DFT results

Calculations on cerium substituting for titanium in TiN (1/16 substitution) with PBEsol+U+SOC yield a N(E) within ~0.4 eV of E$_F$ of 0.416 states/eV per atom.